First-principles data

## MgScCu2, (10-10) surface slab, about 11 Å thick (on the ordered crystal's own axes), with Au for the outermost Cu
HSE06 results
computed energy band gap: 0.00 eV

## Ti6Ru4CuRh (I4/mmm)
r2SCAN results
formation enthalpy: -0.71 eV per atom

## ZrCuSiP (P4/nmm), neutral phosphorus on the silicon site (P_Si), 32-atom cell, from the pure elements
r2SCAN results
formation energy E_f: -0.42 eV

## Ti2WMoSe8 (Imm2)
GFN1-xTB (tight binding) results
remark: doubtful: it relaxed to a cell whose proportions differ from the given one's by over 8%
near-Fermi-level density of states (DOS, window half-width ≈ 0.4 eV): 0.629 states/eV per atom

## Pd10CdGaAs2 (Pmmm), silver-for-palladium substitution (Ag_Pd) (next to 2 As), 5% Ag
r2SCAN results
lattice parameter a: 3.967 Å
length of lattice vector b: 7.015 Å
unit-cell edge length c: 8.018 Å
⟨d⟩ from the doped site to its 2 NNs: 2.644 Å
change in cell volume per atom: 0.663 %

## FeRhS4 (P21/c), (010) surface, 8.2 Å film
r2SCAN results
E_vac − EF: 4.77 eV

## Ti3C2O (C2/m), (010)-oriented surface, 13.6 Å film
r2SCAN results
E_vac − EF: 3.04 eV

## MgZn3W4O16 (P2), neutral native magnesium interstitial (Mg_i), 24-atom cell
M08-HX results
computed electronic gap between occupied and empty levels: 4.355 eV
total spin moment ms of the cell: 0.000 μ_B
largest local spin magnetic moment μ_spin: 0.816 μ_B

## AuAl8 (I4/mmm), (001)-oriented surface, 8.0 Å film
r2SCAN results
near-Fermi-level density of states (DOS, window half-width ≈ 0.2 eV): 0.449 states/eV per atom

## IrRh2Pt (P4/mmm), manganese-for-rhodium substitution (Mn_Rh), 1 in 16
r2SCAN results
remark: doubtful
total spin moment ms of the cell: 1.831 μ_B

## Ag7Cu3 (P4mm), (110)-oriented surface, 4.0 Å film
HSE06 results
near-Fermi-level density of states (DOS, window half-width ≈ 0.2 eV): 0.265 states/eV per atom

## RbNaMgO2 (C2/c), (001)-oriented surface, 4.6 Å film
HSE06 results
ionization potential (IP): 3.97 eV

## CaMgYZn (P4mm)
SCAN+rVV10 results
remark: doubtful: it includes the strain energy of another functional's geometry
formation enthalpy: -0.22 eV per atom

## RuIr (Cm), neutral Ir vacancy (site 4 of 5), 30-atom cell
r2SCAN results
near-Fermi-level density of states (DOS, window half-width ≈ 0.4 eV): 0.934 states/eV per atom

## SrPtCu4 (P-6m2), sodium-for-strontium substitution (Na_Sr), 1 in 6
PBEsol results
substitution energy E_sub: 1.34 eV

## TaCo2Cu (P4/mmm), neutral Cu-on-Co antisite, 32-atom cell, from the pure elements
PBEsol results
formation energy E_f: 1.36 eV